First-principles data

V_O at the 180° (010) DW in polar o-phase HfO2 (Pca2_1), wall without tetragonal-mode reversal or polar-layer shift, moving with O kept inside its metal tetrahedron, one q = +1 defect per 53 Å² of wall, located at (0.25, 0.75, 0.25) in the non-polar parent cell, 3-fold O site by LDA on r2SCAN+rVV10 geometries (remark: not checked against measurements; a lower form on the path isn't counted; uncorrected for its images' field, which can attract the wall) => easier-direction activation barrier for a domain-wall step across the defect 0.007 eV, activation energy of the single wall step that crosses the defect, taken in the harder direction 0.008 eV, Ea for domain-wall motion past the defect (overall, easy direction) 0.277 eV, overall barrier to wall passage through the defect, higher-barrier direction 0.277 eV